First-principles data

When Sn5STe4 (I4/mmm) (+1% biaxial strain in the (001) plane, other dimensions held) is calculated with PBE, the mean distance to the closest neighbouring atom is 3.066 Å, the shortest Te–X distance (X in the first shell) is 3.121 Å and the longest Te bond length in the first coordination shell is 3.337 Å.
When lead iron tantalate (P4/mmm) (+2.4% biaxial strain in the (001) plane, other dimensions held) is calculated with PBEsol (remark: not the ground state), the mean distance to the closest neighbouring atom is 2.134 Å, the shortest Pb–X distance (X in the first shell) is 2.661 Å and the longest Pb bond length in the first coordination shell is 3.045 Å.
We ran PBEsol on a sheet of SnGa2Te4 and found that its mean distance to the closest neighbouring atom is 2.845 Å, its thickness d from the bottommost to the topmost atom is 10.28 Å, its lattice constant a is 4.086 Å and its average distance from the Ga site to its 6 nearest neighbors is 2.875 Å.
When Mo3CrN4 (P2/m) (+3% biaxial strain in the (001) plane, other dimensions held) is calculated with PBEsol (remark: doubtful), the mean distance to the closest neighbouring atom is 2.136 Å, the shortest Mo–X distance (X in the first shell) is 2.142 Å and the longest Mo bond length in the first coordination shell is 2.218 Å.
When Ga3PAs2 (Cm) (+2.4% uniaxial strain along [001], other dimensions held) is calculated with PBE, the mean distance to the closest neighbouring atom is 2.447 Å, the shortest Ga–X distance (X in the first shell) is 2.409 Å and the longest Ga bond length in the first coordination shell is 2.525 Å.
We ran PBEsol on GaAl3AsSb3 (Cm) (on the lattice of GaAl3PSb3) and found that its mean distance to the closest neighbouring atom is 2.542 Å and its average distance from the As site to its 4 nearest neighbors is 2.483 Å.
When SnSiGe2 (R3m) (+3% biaxial strain in the (0001) plane, other dimensions held) is calculated with PBE, the mean distance to the closest neighbouring atom is 2.534 Å, the shortest Si–X distance (X in the first shell) is 2.442 Å and the longest Si bond length in the first coordination shell is 2.588 Å.
When Ni2Pt2GeSi3 (Pm) (+1.6% uniaxial strain along [010], other dimensions held) is calculated with PBE, the mean distance to the closest neighbouring atom is 2.386 Å, the shortest Si–X distance (X in the first shell) is 2.361 Å and the longest Si bond length in the first coordination shell is 2.882 Å.
When NbWSe2Te2 (P3m1) (+3.6% uniaxial strain along [1-100], other dimensions held) is calculated with rev-vdW-DF2, the mean distance to the closest neighbouring atom is 2.650 Å, the shortest Te–X distance (X in the first shell) is 2.744 Å and the longest Te bond length in the first coordination shell is 2.822 Å.
We ran PBE on InGaP2 (Cm) (+1.5% uniaxial strain along [100], other dimensions held) and found that its mean distance to the closest neighbouring atom is 2.446 Å, its shortest P–X distance (X in the first shell) is 2.368 Å and its longest P bond length in the first coordination shell is 2.580 Å.
When GST124 (R3m) (+5.4% shear strain between [1-100] and [11-20]) is calculated with rev-vdW-DF2, the mean distance to the closest neighbouring atom is 2.963 Å, the shortest Sb–X distance (X in the first shell) is 2.983 Å and the longest Sb bond length in the first coordination shell is 3.222 Å.
When a freestanding sheet of nickel bromide is calculated with PBEsol, the mean distance to the closest neighbouring atom is 2.501 Å, the thickness d from the bottommost to the topmost atom is 2.767 Å, the lattice constant a is 3.609 Å and the average distance from the Br site to its 3 nearest neighbors is 2.501 Å.
We ran PBEsol on fluorite-type Al2Cu (+1% biaxial strain in the (111) plane, other dimensions held) and found that its mean distance to the closest neighbouring atom is 2.488 Å, its shortest Cu–X distance (X in the first shell) is 2.488 Å and its longest Cu bond length in the first coordination shell is 2.501 Å.
When wurtzite beryllium telluride (-3.6% biaxial strain in the (0001) plane, other dimensions held) is calculated with PBE, the mean distance to the closest neighbouring atom is 2.385 Å, the shortest Te–X distance (X in the first shell) is 2.385 Å and the longest Te bond length in the first coordination shell is 2.429 Å.
When zirconium cobalt hydride (Cmcm) (+2.25% shear strain between [001] and [010]) is calculated with PBE, the mean distance to the closest neighbouring atom is 1.746 Å, the shortest Co–X distance (X in the first shell) is 1.607 Å and the longest Co bond length in the first coordination shell is 1.766 Å.
When Hg2SeTe (R-3m) (on the lattice of Pb2SeTe) is calculated with PBEsol, the mean distance to the closest neighbouring atom is 3.107 Å and the average distance from the Hg site to its 6 nearest neighbors is 3.137 Å.
We ran PBEsol on In2AgCuCl8 (P-4) (on the lattice of Sc2AgCuCl8) and found that its mean distance to the closest neighbouring atom is 2.349 Å and its average distance from the In site to its 4 nearest neighbors is 2.381 Å.
We ran PBE on Sn2GeSeTe2 (P-3m1) (+1.2% shear strain between [0001] and [1-100]) and found that its mean distance to the closest neighbouring atom is 3.015 Å, its shortest Te–X distance (X in the first shell) is 3.012 Å and its longest Te bond length in the first coordination shell is 3.188 Å.
When AlAsS2Se2 (P-4) (+2% uniaxial strain along [110], other dimensions held) is calculated with PBE+D3(BJ), the mean distance to the closest neighbouring atom is 2.293 Å, the shortest Al–X distance (X in the first shell) is 2.282 Å and the longest Al bond length in the first coordination shell is 2.422 Å.
When Na2Nb3S6 (R32) (+2% uniaxial strain along [0001], other dimensions held) is calculated with PBEsol, the mean distance to the closest neighbouring atom is 2.542 Å, the shortest Nb–X distance (X in the first shell) is 2.468 Å and the longest Nb bond length in the first coordination shell is 2.479 Å.
We ran PBE on a freestanding sheet of gallium(II) sulfide (+1.5% uniaxial strain in its plane, at right angles to a shortest lattice vector) and found that its mean distance to the closest neighbouring atom is 2.374 Å, its thickness d from the bottommost to the topmost atom is 4.651 Å, its shortest S–X distance (X in the first shell) is 2.374 Å, its longest S bond length in the first coordination shell is 2.385 Å and its in-plane transverse strain is -0.343 %.
We ran PBEsol on TaIrAl2 (I-4m2) (+2.4% uniaxial strain along [110], other dimensions held) and found that its mean distance to the closest neighbouring atom is 2.733 Å, its shortest Al–X distance (X in the first shell) is 2.733 Å and its longest Al bond length in the first coordination shell is 2.814 Å.
When DyRuSi (Pnma) (on the lattice of DyCoSi) is calculated with PBE, the mean distance to the closest neighbouring atom is 2.562 Å and the average distance from the Ru site to its 4 nearest neighbors is 2.430 Å.
We ran LDA on HfZrNi2Sn2 (R3m) (+2% uniaxial strain along [0001], other dimensions held) and found that its mean distance to the closest neighbouring atom is 2.601 Å, its shortest Ni–X distance (X in the first shell) is 2.598 Å and its longest Ni bond length in the first coordination shell is 2.656 Å.
We ran PBEsol on In2GaAlO6 (P-6m2) (on the lattice of Sc2GaAlO6) and found that its mean distance to the closest neighbouring atom is 1.924 Å and its average distance from the In site to its 6 nearest neighbors is 2.146 Å.
When Mo2C (Pbcn) (+3% biaxial strain in the (001) plane, other dimensions held) is calculated with PBE, the mean distance to the closest neighbouring atom is 2.110 Å, the shortest Mo–X distance (X in the first shell) is 2.110 Å and the longest Mo bond length in the first coordination shell is 2.177 Å.
When a freestanding sheet of cadmium bromide is calculated with r²SCAN, the mean distance to the closest neighbouring atom is 2.798 Å, the thickness d from the bottommost to the topmost atom is 3.129 Å, the lattice constant a is 4.018 Å and the average distance from the Br site to its 3 nearest neighbors is 2.798 Å.
When InGaS2 (P3m1) (on the lattice of InGaSe2) is calculated with r²SCAN+D3(BJ), the mean distance to the closest neighbouring atom is 2.479 Å and the average distance from the S site to its 3 nearest neighbors is 2.479 Å.
We ran PBE on HfWC2 (P4/mmm) (on the lattice of HfNbC2) and found that its mean distance to the closest neighbouring atom is 2.273 Å and its average distance from the W site to its 6 nearest neighbors is 2.281 Å.
We ran PBE on CdZnTe2 (P-4m2) (-3% biaxial strain in the (001) plane, other dimensions held) and found that its mean distance to the closest neighbouring atom is 2.680 Å, its shortest Cd–X distance (X in the first shell) is 2.796 Å and its longest Cd bond length in the first coordination shell is 2.796 Å.
We ran PBEsol on La2FeAlO6 (R-3) (+2.4% uniaxial strain along [1-100], other dimensions held) (remark: doubtful: the cells may be in different spin or electronic states, so their differences needn't come from the stated change) and found that its mean distance to the closest neighbouring atom is 2.026 Å, its shortest O–X distance (X in the first shell) is 1.907 Å and its longest O bond length in the first coordination shell is 2.039 Å.
When WZ aluminum arsenide (on the lattice of GaAs) is calculated with PBEsol, the mean distance to the closest neighbouring atom is 2.460 Å and the average distance from the Al site to its 4 nearest neighbors is 2.464 Å.